Calculated properties

Crystal; Space group; System; Functional; Result
beta-GaAlO3; -; (001) surface plane, thickness t = 22.2 Å; GGA-PBE; electron affinity 4.68 eV
TiAlGa2O6; No. 146; -; vdW-DF2; net magnetic moment 0.10 μB per atom
CoNiPtSi6; No. 44; -; GGA-PBE; volume 14.1 Å³ per atom
HfZrCN; R3m; neutral Hf-on-Zr antisite, 28-atom cell; GGA-PBE; density of states within about 0.4 eV of the Fermi level 0.238 states/eV per atom